Simulation summary

| compound | symmetry | theory | ε1 at 633 nm | ε2 at 633 nm |
|---|---|---|---|---|
| Cr4Mo5V | P4/mmm, No. 123 | r2SCAN meta-GGA | 3.3 | 34 |
| Zn3Ca2Ba | P4/mmm, No. 123 | r2SCAN meta-GGA | -8.9 | 10 |
| SrGa4 | I4/mmm | r2SCAN meta-GGA | 3.0 | 27 |
| In3Cu2RhMg3 | P-62m, No. 189 | r2SCAN meta-GGA | -14 | 16 |
| Ga9AgY2 | P4/mmm, No. 123 | r2SCAN meta-GGA | -18 | 39 |
| BiYS | P4/nmm, No. 129 | r2SCAN+rVV10 | -0.91 | 0.99 |
| Zn3CoHf | P21/m, No. 11 | r2SCAN meta-GGA | -1.3 | 25 |
| FeMnV2 | P4/mmm, No. 123 | r2SCAN meta-GGA | 6.3 | 18 |
| Ni2MnAl | P4/mmm | r2SCAN meta-GGA | -1.6 | 15 |
| SnIr2LaSb | P4/nmm, No. 129 | r2SCAN meta-GGA | 3.2 | 12 |
| perovskite-type Rh3CeB | - | r2SCAN meta-GGA | 18 | 31 |
| In6Pd2Mg | C2/m, No. 12 | r2SCAN meta-GGA | -20 | 25 |